{"compound": "MoW2S6", "system": "neutral V_Mo in a sheet, 36 atoms per supercell", "method": "PBE", "ionisation energy [eV]": 5.50}
{"compound": "Hf2ZrTiO8", "space_group": "P-4m2", "method": "LDA", "length of lattice vector a [Å]": 3.909, "unit cell dimension c [Å]": 10.24}
{"compound": "Sr2NF", "system": "(11-20) film, about 8 Å thick ({110} on the underlying cubic axes), with Cl for the outermost F", "method": "PBEsol", "theoretical electronic band gap [eV]": 0.77}
{"compound": "Mg2Zn3Te5", "space_group": "Imm2", "method": "PBEsol", "theoretical electronic band gap [eV]": 1.54}